PET-MAD-S 1.6 (machine-learned potential) run on In3Ga3As5Sb (space group Cm, monoclinic) finished: lowest optical phonon frequency at Γ (imaginary shown as negative) = 40.97 cm⁻¹
optB88-vdW run on ordered GaTe0.5Se0.5 (space group R3m, rhombohedral) finished: lowest optical phonon frequency at Γ (imaginary shown as negative) = 52.52 cm⁻¹
PBE run on GeSi5 (space group I-4m2, tetragonal), -1.5% biaxial strain parallel to (001) finished: lowest optical phonon frequency at Γ (imaginary shown as negative) = 109.6 cm⁻¹
PBEsol run on cubic perovskite strontium stannate finished: lowest optical phonon frequency at Γ (imaginary shown as negative) = 60.70 cm⁻¹